Simulation summary

## zirconium titanium nitride ZrTiN₂ [R3̄m, No. 166], (101̄1) surface, terminated by half a layer of Zr over N
r²SCAN results
surface energy γ: 2.4 J/m^2

## gold chloride AuCl [I4₁/amd, No. 141], oxygen atom occupying a chlorine lattice site (O_Cl)
r²SCAN+rVV10 with HSE06 band edges results
number of singly occupied orbitals in the 0 charge state: 1
number of singly occupied orbitals in the -1 charge state: 0.00